First-principles data

We ran r2SCAN+rVV10 shifted to the HSE06 gap on Rb6Au2Br3Cl (C2/m) and found that its direct absorption edge (α = 1 μm⁻¹) is 3.91 eV, its calculated energy difference ΔE (absorption onset minus band gap) is 0.17 eV, its direct absorption edge (α = 10 μm⁻¹) is 3.91 eV, its absorption coefficient at 589 nm from direct transitions is 0.00 per μm and its ideal solar cell efficiency for a 0.5 μm thick absorber with direct absorption only is 0.1 %.
When FeNiY2O6 (P21/c) is calculated with r2SCAN+U, the DOS(EF) is 0.12 per eV per atom.